TbSnAs (No. 187)
functional: LDA
net magnetization: 2.16 μ_B/atom